Within LAK, neutral V_La in LaFeSi [P4/nmm, tetragonal] (supercell size: 24 atoms) is found to have an electronic density of states near the Fermi level (within about 0.4 eV) of 0.717 states/eV per atom.

Within GGA-PBEsol, neutral V_Zn in ThCr2Si2-type BaZn2As2 (supercell size: 25 atoms) is found to have an electronic density of states near the Fermi level (within about 0.4 eV) of 0.284 states/eV per atom.

Within GGA-PBE, the (11-20) surface of NiAs-type nickel bismuthide (d_slab = 6.2 Å) is found to have an electronic density of states near the Fermi level (within about 0.4 eV) of 0.882 states/eV per atom.

A vanadium-for-Hf substitution in HfFe2 [Fd-3m, cubic] (sublattice concentration 1/8) was studied in GGA-PBEsol (remark: doubtful), where its electronic density of states near the Fermi level (within about 0.4 eV) equals 0.999 states/eV per atom, its degree of spin polarisation around EF equals -12.44 %, its net spin magnetization integrated over the cell equals 23.32 μ_B and its largest atomic spin magnetic moment equals 1.757 μ_B.

Ti_Mo (site 2 of 2) in VMoN2 [P-3m1, trigonal] (sublattice concentration 1/8) was studied in AM05, where its electronic density of states near the Fermi level (within about 0.4 eV) equals 0.442 states/eV per atom.

beta-brass (CuZn) [Pm-3m] was studied in PBEsol+D3(BJ), where its electronic density of states near the Fermi level (within about 0.4 eV) equals 0.241 states/eV per atom.

Within GGA-PBE, Ag substituting for Ni in MnP-type NiSi [Pnma] (1 in 16) is found to have an electronic density of states near the Fermi level (within about 0.4 eV) of 0.309 states/eV per atom.

Ag_Mg in MgIrAl2 [Fm-3m, cubic] (sublattice concentration 1/8) was studied in LAK, where its electronic density of states near the Fermi level (within about 0.4 eV) equals 0.250 states/eV per atom.

Zn_Al in fluorite-type Al2Cu [Fm-3m, cubic] (sublattice concentration 1/16) was studied in SCAN, where its electronic density of states near the Fermi level (within about 0.4 eV) equals 0.265 states/eV per atom.

Sn2PbSi [Pmm2, orthorhombic] was studied in GGA-PBEsol, where its electronic density of states near the Fermi level (within about 0.4 eV) equals 0.139 states/eV per atom.

Within GGA-PBEsol, neutral C_Si (site 6 of 7) in Si7C [Cm, monoclinic] (supercell size: 32 atoms) is found to have an electronic density of states near the Fermi level (within about 0.4 eV) of 0.183 states/eV per atom.

Mn_Co in CoNiSi4 [P4/mmm, tetragonal] (sublattice concentration 1/4) was studied in DFT-LDA, where its electronic density of states near the Fermi level (within about 0.4 eV) equals 0.301 states/eV per atom.

Bi substituting for Si (8-fold site) in LaMg4Si3 [P4/mmm] (1 in 12) was studied in PBE+D3(BJ), where its electronic density of states near the Fermi level (within about 0.4 eV) equals 0.299 states/eV per atom.

Within r²SCAN, Al_Si in TaSi2 (tantalum disilicide) [P3212, trigonal] (sublattice concentration 1/18) is found to have an electronic density of states near the Fermi level (within about 0.4 eV) of 0.277 states/eV per atom.

Within TPSS, Au_Ge in GeSb2Te4 (GST124) [R-3m, rhombohedral] (sublattice concentration 1/4) is found to have an electronic density of states near the Fermi level (within about 0.4 eV) of 0.466 states/eV per atom.

Within GGA-PBEsol, neutral Nb_i in NbPt2Si3 [Pmc21, orthorhombic] (supercell size: 24 atoms) is found to have an electronic density of states near the Fermi level (within about 0.4 eV) of 0.223 states/eV per atom.

Within optB86b-vdW, a sheet of V2TaNbAs4Br4 is found to have an electronic density of states near the Fermi level (within about 0.4 eV) of 0.665 states/eV per atom, a degree of spin polarisation around EF of -8.79 % and a largest atomic spin magnetic moment of 0.703 μ_B.

Ta2Si3C5 [P3m1] was studied in GGA-PBEsol, where its electronic density of states near the Fermi level (within about 0.4 eV) equals 0.242 states/eV per atom.

Within GGA-PBE, Mg_Ti in ScTi3N4 [Pm-3m, cubic] (sublattice concentration 1/12) is found to have an electronic density of states near the Fermi level (within about 0.4 eV) of 0.362 states/eV per atom.

Neutral V_W in tetragonal tungsten disilicide [I4/mmm, tetragonal] (+1% biaxial strain in the (001) plane, 27-atom supercell) was studied in r²SCAN, where its electronic density of states near the Fermi level (within about 0.4 eV) equals 0.148 states/eV per atom.

Within GGA-PBEsol, neutral Pd_i in PdCd3 [Pm-3m, cubic] (supercell size: 32 atoms) is found to have an electronic density of states near the Fermi level (within about 0.4 eV) of 0.315 states/eV per atom.

PdTa2S3Se3 [Cm, monoclinic] was studied in DFT-LDA, where its electronic density of states near the Fermi level (within about 0.4 eV) equals 0.165 states/eV per atom.

Within revPBE, RbBiO3 [Pm-3m, cubic] is found to have an electronic density of states near the Fermi level (within about 0.4 eV) of 0.389 states/eV per atom.

Within WC, neutral Al_Sc in MgCu2-type ScAl2 (supercell size: 24 atoms) is found to have an electronic density of states near the Fermi level (within about 0.4 eV) of 0.514 states/eV per atom.